HSE06 hybrid DFT predicts that the Sc-vacancy pair (ScAl–VAl) in wurtzite AlN (charge 0, spin 3/2, about Cs symmetry, nucleus: N with 3 Al at 1.87 to 1.89 Å, with the most spin, mean of 2 alike) has a smallest-magnitude principal value of the ¹⁴N hyperfine tensor of -1.19 MHz, an intermediate-magnitude principal value of the ¹⁴N hyperfine tensor of -1.26 MHz, a largest-magnitude principal component of the nitrogen-14 hyperfine interaction of 33.4 MHz and a part of the ¹⁴N hyperfine constant a_iso due to core-electron spin polarization of -11.5 MHz. HSE06 hybrid DFT gives substitutional Ag on the Si site (AgSi) in beta-Si3N4 (charge -1, spin 1, about Cs symmetry, nucleus: N with 3 Si at 1.72 to 1.74 Å, 4.62 Å from the atom with the most spin) a smallest-magnitude principal value of the ¹⁴N hyperfine tensor of 2.44 MHz, an intermediate-magnitude principal value of the ¹⁴N hyperfine tensor of 2.52 MHz, a largest-magnitude principal component of the nitrogen-14 hyperfine interaction of 6.53 MHz and a part of the ¹⁴N hyperfine constant a_iso due to core-electron spin polarization of -1.25 MHz.